Calculations on BaCaPd2Al4 (Amm2) with HSE06 hybrid DFT (remark: without LO-TO splitting) yield a highest Γ-point phonon frequency of 316 1/cm. Calculations on LiTaIrAl (F-43m) (+1.5% biaxial strain in the (001) plane) with r2SCAN+D3(BJ) yield an average volume per atom of 14.4 Å^3/atom. With HSE06+D3(BJ), we obtain for AlBNAs (Amm2, no. 38) a computed bandgap energy of 2.24 eV. Calculations on RbYTe₂ (P3̄m1, no. 164) with r2SCAN meta-GGA yield an average electron effective mass of 0.57 m0. Calculations on CrB-type YSi (-1.5% biaxial strain parallel to (100)) with PBEsol+SOC yield a near-Fermi-level density of states (DOS, window half-width ≈ 0.2 eV) of 0.522 states/eV per atom and an average vF of 4.373 10⁵ m/s. Calculations on ordered Si₀.₅Ge₀.₅ (P4̄m2, no. 115) with GFN1-xTB (tight binding) yield an average volume per atom of 23.1 Å^3/atom. With r2SCAN meta-GGA, we obtain for Mg₂Mn₂SiGe (Imma, no. 74) (remark: not the ground state) an average distance from Ge to its 4 nearest neighbors of 2.550 Å. Calculations on Zr₂CN₄ (P3̄m1, no. 164) with PET-OMAD-S (machine-learned potential) yield an elastic constant C44 of 7.11 GPa, a ν (Hill average) of 0.422, a longitudinal sound velocity vl (polycrystalline) of 6.487 km/s, a vt (polycrystal) of 2.388 km/s and a ΘD (elastic) of 349.3 K. Calculations on ZrTi7N4 (Imm2) with DFT (PBEsol) yield an E_form of -1.43 eV/atom. With r2SCAN meta-GGA, we obtain for L21 TiCo₂Al (uniaxial strain ε = +1% along [110]) a ρ of 6.527 g/cm^3, a mean distance to the closest neighbouring atom of 2.506 Å, a minimum first-shell coordination distance d_min of Co of 2.506 Å, a distance from cobalt to the furthest atom in its first coordination sphere of 2.525 Å and an average strain perpendicular to the loading direction of -0.218 %. Calculations on LaYGaSn (Amm2, no. 38) (lattice fixed to that of LaYGaAl) with r2SCAN meta-GGA yield a near-Fermi-level density of states (DOS, window half-width ≈ 0.2 eV) of 0.763 states/eV per atom, an average vF of 2.892 10⁵ m/s, a Drude plasma energy ħω_p averaged over directions of 2.968 eV and a (ρλ)_avg over directions of 20.26 10⁻¹⁶ Ω m². With HSE06 hybrid DFT, we obtain for FrCs₃At₄ (Im3̄m, no. 229) an average electron effective mass of 0.24 m0. With DFT (PBEsol), we obtain for CaYIrRh₃ (R3m, no. 160) a lowest ω_opt(Γ) (< 0 if imaginary) of 84.95 1/cm. With HSE06 hybrid DFT, we obtain for Sc₂InGaN₄ (Amm2, no. 38) a computed bandgap energy of 2.60 eV. Calculations on TaNi₂ (Cmmm, no. 65) with PET-OMat-S (machine-learned potential) yield an E_form of -0.17 eV/atom. Calculations on ZrTiSe4 (P2/m) (+3% biaxial strain in the (100) plane) with rVV10 yield a total energy per atom referenced to zero strain of 15.26 meV/atom and a mean in-plane normal stress in the tension-positive convention of 3.299 GPa.